[DFT (PBEsol)] RuPt2Al4 (R-3m), (10-11) surface, 10.8 Å film: E_surf = 1.98 J m-2
[DFT (PBEsol)] β-niobium subcarbide (P-31m, trigonal), boron at the carbon position (B_C) (site 2 of 2), 1/9 substitution: average DOS within approximately ±0.4 eV of the Fermi level = 0.533 states/eV per atom
[mBEEF] BiSb5SeTe8 (Cm, monoclinic): CBM effective mass = 0.14 m_e
[PET-OMAD-S (machine-learned potential)] MgCd4S3TeSe (Pm, monoclinic): cell volume per atom = 26.8 Å^3/atom